DFT results

With Stillinger-Weber (force field), we obtain for rhombohedral Zn5Hg2Se7 (No. 160) a GH of 24.87 GPa, a Hill-averaged Young's modulus of 65.73 GPa, a single-crystal elastic constant C11 of 104.9 GPa, a single-crystal elastic constant C12 of 47.43 GPa, a single-crystal elastic constant C13 of 39.84 GPa and a single-crystal elastic constant C33 of 91.44 GPa.
With SevenNet-l3i5 (machine-learned potential), we obtain for Ta2CrMn (Fm-3m) a formation energy per atom of -0.07 eV atom⁻¹.
With DFT-LDA, we obtain for orthorhombic TiNi3 (No. 59) (remark: doubtful: the average over energy may be far from the value at the Fermi level itself, and can even change the other way) an electronic density of states near the Fermi level (within about 0.2 eV) of 0.502 states/eV per atom.
Calculations on tetragonal Pd4Cu3Ge (No. 139) with MACE-MPA-0 (machine-learned potential) yield an atomic volume of 14.0 Å^3/atom.